Calculated properties

With DFT-LDA, we obtain for wurtzite-type AlN with In substituting 16.7% of the cations in c-axis-oriented columns (fully relaxed Al40In8N48 supercell) (remark: the same calculation in r2SCAN+rVV10 missed its lab check) an ordinary component of the high-frequency dielectric tensor, E ⊥ c of 4.88 and a high-frequency relative permittivity ε∞ along c of 5.10.

Calculations on the reaction CH3CNCH2* → CH3CNCH* + H* on Ni-terminated δ-Ni2Si(100) (axes b < a < c) with optB88-vdW//rev-vdW-DF2 (remark: the same calculation in rev-vdW-DF2 missed its lab check) yield an ETS − EIS, with the adsorbed reactant as initial state of 0.86 eV.

Calculations on the reaction N-HfCl(NH2)2* + NH3 → N-Hf(NH2)3* + HCl (co-reactant's ligand exchange; following N-H* + HfCl4 → N-HfCl3* + HCl and then N-HfCl3* + NH3 → N-HfCl2(NH2)* + HCl and then N-HfCl2(NH2)* + NH3 → N-HfCl(NH2)2* + HCl; the grafted Hf is bonded to one N and three NH2 of the surface) on β-Si3N4(0001) substrate with reactive-site densities of 6.0 NH2/nm² and 6.0 NH/nm² (slab model with a 1.50 nm² lateral cell) with transition-state theory on rev-vdW-DF2//r2SCAN+rVV10 (remark: r2SCAN+rVV10 missed its lab check on barriers; the products lie above the transition state) yield a lg(r/s⁻¹) per free surface site, gas → TS, 1 Torr, 100 °C of -4.3, a lg(r/s⁻¹) per free surface site, gas → TS, 1 Torr, 200 °C of -2.9, a lg(r/s⁻¹) per free surface site, gas → TS, 1 Torr, 300 °C of -2.0, a lg(r/s⁻¹) per free surface site, gas → TS, 1 Torr, 400 °C of -1.4, a lg(k/s⁻¹), adsorbed state → TS, at 100 °C of 0.1 and a lg(k/s⁻¹), adsorbed state → TS, at 200 °C of 2.6.

Calculations on the etch step *InF + F2(g) → *InF-F + F (on 1 P) (F2 splitting its F-F bond; once the site has reacted with 1 F2) on bare InP(110) (1.47 nm² cell) with ωB97M-V//r2SCAN+rVV10 (remark: not checked against measurements) yield a reaction energy referenced to the separated reactants of -5.95 eV.

With HISS, we obtain for O vacancy in the vicinity of the a-In3GaZn2O8/a-HfO2 interface (layer: amorphous HfO2, distance from interface 1: 0.4 Å, bonded atoms: 2 Hf + 1 In + 1 Zn) (remark: one site in one model; a metastable level in HSE06; includes a wider rearrangement of the stack; not converged with the cell's size; a lower structure may be missing; the same calculation in HSE06 missed its lab check) a defect level (+2/+1) above EV of a-In3GaZn2O8 of 3.07 eV.

Calculations on an O atom (bonded to 2 In and 2 Zn; 2.82 Å from the defect) at interstitial H (charge -1; as H on metal; nearest metals Zn at 1.6 Å, Zn at 1.7 Å, Zn at 2.9 Å, In at 2.9 Å and Ga at 3.0 Å) in a-In–Ga–Zn–O with cation ratio In:Ga:Zn = 5:1:3 with LAK on r2SCAN geometries (remark: such values missed their lab check; a learned potential made the glass; usually not the lowest form at this charge) yield a nuclear quadrupole coupling constant C_Q of ¹⁷O of -2.17 MHz.

Calculations on N2* → 2 N* on the Al-terminated (100) surface of RuAl with r2SCAN+rVV10//rev-vdW-DF2 (remark: the same calculation in rev-vdW-DF2 missed its lab check) yield an ETS − EIS, with the adsorbed reactant as initial state of 1.08 eV and an Ea,app (from the gas-phase reactant) of 0.37 eV.

With optB88-vdW//r2SCAN+rVV10, we obtain for the reaction HfCp2Cl2 → Hf(C5H5)2Cl* + Cl* (HfCp2Cl2 = dichlorobis(cyclopentadienyl)hafnium) at a full inhibitor layer of acetylacetone (enol) (bound by Hacac → C5H7O2* + ½ H2; 2.5 per nm²) on bare Ru(0001) (1.57 nm² cell) (remark: not checked against measurements; other bonds change too; the inhibitors move aside, over an unknown barrier) a ΔE_rxn (separated reactants → adsorbed products) of -0.82 eV.

Calculations on an O atom (bonded to 2 Si at 1.65 to 1.66 Å with an angle of 142°; 0.3 Å into the Si from the interface) in a stack of SiO2 on Si(001) under 1.5% biaxial tension with PBEsol ΔSCF on HSE06 geometries (remark: atoms' shifts narrowly missed their lab check; one small model of the interface; includes this model's interface dipole) yield an O 1s BE shift (reference: mean peak position inside the amorphous SiO2 film) of -1.34 eV, an initial-state O 1s core-level shift with respect to the average line position inside the a-SiO2 of 0.09 eV and an O 1s final-state shift vs. the mean BE inside the a-SiO2 layer of -1.43 eV.

With r²SCAN, we obtain for an Ir_i center in baddeleyite-type HfO2 (net magnetization 1 μB (q = +2), 0 μB (q = +1)) (remark: the host also self-traps holes; such values missed their lab check) an emission FWHM at 0 K for hole capture in charge state +1 of 0.46 eV.

Calculations on the substitution of NH3 for H2O in aqueous [Fe(NH3)(H2O)5]²⁺ to form [Fe(NH3)2(H2O)4]²⁺ with ωB97M-V/C-PCM//B3LYP-D4 with no outer waters (remark: the same calculation in ωB97M-V/SMD missed its lab check) yield a decadic logarithm of the complexation constant at 25 °C of 3.3.

Calculations on B on Sn's site in rutile SnO2 [P42/mnm] (charge -1, B relaxed off the site, like an interstitial beside a vacancy, no free-carrier scattering, 1e20 defects/cm³, averaged over directions) with HSE06 (partly with r2SCAN force constants) + T-matrix and Boltzmann transport (remark: the same calculation in r2SCAN missed its lab check on dopants that give free carriers; the defect's scattering is probably a little low) yield a phonon thermal conductivity kph at 300 K for a Casimir length of 20 nm of 8.89 W/m-K, a phonon thermal conductivity kph at 300 K for a Casimir length of 100 nm of 14.1 W/m-K and a phonon thermal conductivity kph at 300 K for a Casimir length of 1000 nm of 20.8 W/m-K.

Calculations on CH3CHCHC_ads → CH2CHCHC_ads + H_ads on silicon-terminated NbSi2(10-12) with optB88-vdW//rev-vdW-DF2 (remark: the same calculation in rev-vdW-DF2 missed its lab check) yield an ETS − EIS, with the adsorbed reactant as initial state of 1.28 eV.

With PBE0-D3(BJ)//ωB97X-D3(BJ), we obtain for the ligand redistribution TiBr4(g) + Si2H6(g) → TiHBr3(g) + SiH3SiH2Br(g) (remark: not checked against measurements) an enthalpy of activation at 298 K (singlet pathway, from separated reactants) of 100.8 kJ/mol.

Calculations on the reaction Si-O + H2 → Si-H + H-O of one molecule with one Si-O bond in borophosphosilicate glass (Si28B6P4O75, B:P:Si = 3:2:14) (single 1.61 Å bond picked for low TS energy, attacked Si 4-fold coordinated by O, leaving O 2-fold coordinated by Si, bond angle at that O 149°) with transition-state theory on r2SCAN+rVV10 (remark: not checked against measurements; the glass is a bond-switching model; other bonds change too; no tunnelling or back reaction) yield a decadic logarithm of the kinetic prefactor in s⁻¹ with the zero-point vibrational term at 25 °C of 11.3, a log10 of the rate constant in s⁻¹ from the pre-reaction complex at 400 °C of -0.4, a log10 of the rate in s⁻¹, normalized per bond, at the equilibrium gas loading for 1 bar and 400 °C of -7.5, a decadic logarithm of the kinetic prefactor in s⁻¹ with the zero-point vibrational term at 400 °C of 11.7, a log10 of the rate constant in s⁻¹ from the pre-reaction complex at 900 °C of 4.7 and a log10 of the rate in s⁻¹, normalized per bond, at the equilibrium gas loading for 1 bar and 900 °C of -1.6.

With r²SCAN, we obtain for a Ga atom (bonded to 4 O; 3.64 Å from the defect) at interstitial H (charge +1; as a hydroxyl; nearest metals In at 2.7 Å, In at 2.7 Å, In at 2.8 Å, In at 3.2 Å and Ga at 3.4 Å) in a-In–Ga–Zn–O with cation ratio In:Ga:Zn = 2:1:1 (remark: not checked against measurements; a learned potential made the glass; without the cell's charged background, about 0.2 eV higher per unit of positive charge; with the core hole its sign may differ) a Ga 1s BE shift (initial state only) vs. mean Ga BE of the defect-free film of 0.02 eV and an initial-state contribution to the Ga 1s binding energy shift, referenced to the same atom with no defect present of 0.12 eV.

With LAK on r2SCAN geometries, we obtain for an H atom (of a hydroxyl; nearest O at 1.002 and 1.64 Å; its O has Ga at 2.02 Å (which has 5 O), In at 2.18 Å (5 O)) at interstitial H (charge -1; as a hydroxyl; nearest metals Ga at 2.5 Å, In at 2.6 Å, In at 2.9 Å, Ga at 2.9 Å and In at 3.0 Å) in low-density amorphous InGaZnO4 (5.24 g/cm³) (remark: such values missed their lab check, which had only other elements; a learned potential made the glass; metals trap two of the electrons, and in HSE06 such forms are almost never as stable as charge +1; includes a lasting rearrangement of the glass) a ²H quadrupolar coupling constant (C_Q) of 0.187 MHz and a η (EFG) of 0.06.

Calculations on O-site F in amorphous In-Zn mixed oxide ([In]:[Zn] = 1:1) (on the oxygen site formerly bound to zinc at 1.95 and 2.08 Å and to indium at 2.07 and 2.14 Å) with r²SCAN (remark: a learned potential made the glass; not checked against measurements; one site in one model; in a larger cell the conduction band may take its electrons; the ion has left its site, so it's more like an interstitial near a neutral vacancy) yield a (+/-) transition level below the conduction band of -1.56 eV.

Calculations on CdAu3 [Pm-3m, cubic] ((110) single crystal, in-plane transport perpendicular to [001], fully diffuse surface scattering (p = 0)) with r2SCAN + a Boltzmann size-effect model (remark: not checked against measurements; its bulk resistivity comes from a calculation that missed its lab check) yield a 295 K resistivity of a square nanowire, 5 nm × 5 nm cross-section of 22.5 μΩ-cm, a 295 K resistivity of a square nanowire, 10 nm × 10 nm cross-section of 14.5 μΩ-cm and a 295 K resistivity of a square nanowire, 20 nm × 20 nm cross-section of 10.3 μΩ-cm.

Calculations on a Cr_i center in rhombohedral AlF3 with DD-RSH-CAM (remark: a lower state may be missing; less sure for a partly filled d or f shell; the host's gap may be too wide; the guest may have taken a host atom's site; this method missed its lab check) yield a (3+/2+) triple donor level above the valence band of 5.17 eV, a (3+/2+) triple donor level below the conduction band of 10.34 eV, a (+/-) transition level above the valence band of 13.00 eV, a (+/-) transition level below the conduction band of 2.52 eV, a (-/2-) double acceptor level above the valence band of 14.30 eV and a (-/2-) double acceptor level below the conduction band of 1.22 eV.

Calculations on an O atom (bonded to 4 In; 3.22 Å from the defect) at an O vacancy holding one H (charge -1; as H on metal; the missing O was bonded to 3 In and 1 Ga; nearest metals Ga at 1.6 Å, In at 2.3 Å, In at 2.6 Å, In at 3.0 Å and In at 3.6 Å) in a-InGaO (In:Ga = 3:1) with r²SCAN (remark: such values missed their lab check; a learned potential made the glass; it may ionize in a larger cell; metals trap two of the electrons, and in HSE06 such forms are almost never as stable as charge +1) yield a nuclear quadrupole coupling constant C_Q of ¹⁷O of -2.32 MHz and a η (EFG) of 0.81.

Calculations on a copper adatom on the (110) face of fcc copper (larger simulation cell, 160 sites, ideal bulk termination) with GGA-PBEsol (remark: not checked against measurements) yield an E^f with respect to bulk of 0.31 eV.

Calculations on ScGe [Cmcm] (r2SCAN structure, axes c < a < b) with LAK + Boltzmann transport with a constant mean free path (remark: not checked against measurements) yield a transverse orbital magnetoresistance Δρ/ρ at Bλ = 100 T nm (averaged over three axes) of 0.54 %, a transverse orbital magnetoresistance Δρ/ρ at Bλ = 1000 T nm (averaged over three axes) of 26 %, a longitudinal orbital magnetoresistance Δρ/ρ at Bℓ = 100 T nm, averaged over three axes of 0.31 % and a longitudinal orbital magnetoresistance Δρ/ρ at Bℓ = 1000 T nm, averaged over three axes of 14 %.

Calculations on the saddle point of the gas-phase MoOCl4 + SiH3OH → MoO(OSiH3)Cl3 + HCl reaction (singlet path; second reactant: a molecular model of a lone silanol, in its smallest model; surface modeled: silica) with ωB97X-D3(BJ) yield an imaginary frequency magnitude of 870 1/cm and a q_Hirshfeld (first reactant fragment) of 0.00 e.

With PBE0-D3(BJ)//ωB97X-D3(BJ), we obtain for the removal of OH from gaseous GaCl2(OH) to leave GaCl2 (remark: not checked against measurements) a bond strength (BDE, 0 K) of 4.06 eV.

With r2SCAN+rVV10, we obtain for ZrO2:La,H (P21/c monoclinic) with 6.25% cation-site La and 3.12% anion-site H (stress-free, Zr30La2O62H2 SQS supercell, one configuration) a mean Z* of La of 4.21 e, a mean Z* of Zr of 5.28 e, a mean Z* of O of -2.66 e and a mean Z* of H of -0.95 e.

With PBEsol + harmonic transition-state theory on rescaled r2SCAN geometries and vibrations, we obtain for N hopping between interstitial positions in Ir [Fm-3m, cubic] (N2 pressure of 1 bar, dilute limit assumed, compound phases excluded) (remark: the same calculation in r2SCAN missed its lab check on diffusivities) a log₁₀ of the permeability Φ (atoms m⁻¹ s⁻¹) at 100 °C of -49.8, a log₁₀ of the permeability Φ (atoms m⁻¹ s⁻¹) at 400 °C of -19.5 and a log₁₀ of the permeability Φ (atoms m⁻¹ s⁻¹) at 800 °C of -5.4.

With harmonic transition-state theory on rev-vdW-DF2, we obtain for the loss of one H atom from adsorbed AlH3Cl to the Al/Co-terminated CoAl(110) surface, leaving AlH2Cl* and H* (remark: this method missed its lab check on barriers; the barrier may be too low, as DFT didn't follow the whole path) a log10 of the forward rate coefficient in s⁻¹ at 200 °C of 13.0, a log10 of the forward rate coefficient in s⁻¹ at 300 °C of 13.1, a log10 of the forward rate coefficient in s⁻¹ at 400 °C of 13.1 and a log10 of the backward rate constant in site⁻¹ s⁻¹ at 300 °C and unit coverages of 4.7.

Calculations on the gas-phase dissociative electron attachment e⁻ + Ru(allyl)Br(CO)2 → Ru(allyl)(CO)2 + Br⁻ with PBE0-D3(BJ)//ωB97X-D3(BJ) (remark: not checked against measurements) yield a reaction threshold energy from thermochemistry at 0 K of -0.66 eV.

With r²SCAN, we obtain for near-interface V_O, SiO2 on Si-strained Si0.75Ge0.25(001) (5.7 Å into the amorphous SiO2 from interface 1, total charge 0, reaction: Si-Si + H2 → Si-H + H-Si) (remark: one path at one site in one model; only H's modes are counted; not checked against measurements) a change in forward barrier height due to zero-point energy, for hydrogen of -0.032 eV, a ZPE(TS) − ZPE(initial state), D isotope of -0.023 eV, a zero-point energy correction to the reverse barrier for hydrogen of -0.103 eV, a ΔZPE of the reverse barrier with deuterium of -0.073 eV, a ΔZPE of reaction for H of 0.071 eV and a zero-point energy correction to the reaction energy, with deuterium of 0.050 eV.

Calculations on a Na_Si center in α-quartz SiO2 [P3_221, trigonal] with HSE (remark: a further charge may be stable) yield a most positive stable charge of 3 e and a lowest value of q among the stable charge states of -3 e.

With PBEsol on rescaled r2SCAN geometries (VASP), we obtain for Zn substituting for In at an intrinsic stacking fault (ISF) on (111) in InSb [F-43m, cubic] (net charge -1 e) (remark: not checked against measurements; uncertain by about 0.005 eV from the potential step across the fault) a dopant segregation energy at the site closest to the fault plane, taken from the side of the polar fault with the lower dopant energy, negative values meaning segregation is favored of 0.040 eV and a dopant segregation energy at the most favorable site near the fault, taken from the side of the polar fault with the lower dopant energy, negative values meaning segregation is favored of 0.015 eV.